Simulation summary

Within WC, ordered Na₀.₅Li₀.₅S in P3̄m1 (remark: doubtful: it includes the strain energy of another functional's geometry) is found to have a relative energy E_rel (reference: P63/mmc ordering) of 29.64 meV/atom.
Within DFT (PBE), LiNbO₂ in P6̄m2 (remark: doubtful: it includes the strain energy of another functional's geometry) is found to have a relative energy E_rel (reference: P63/mmc ordering) of 560.2 meV/atom.
CrWN2 in P-3m1 was studied in MACE-MPA-0 (machine-learned potential), where its relative energy E_rel (reference: P63/mmc ordering) equals 31.20 meV/atom.
Ta₂NbN₃ in P6̄m2 was studied in PW91 (remark: doubtful: it includes the strain energy of another functional's geometry), where its relative energy E_rel (reference: P63/mmc ordering) equals 2.461 meV/atom.
Within LAK, ordered Na₀.₅Li₀.₅Se in P3̄m1 (remark: doubtful: it includes the strain energy of another functional's geometry) is found to have a relative energy E_rel (reference: P63/mmc ordering) of -14.46 meV/atom.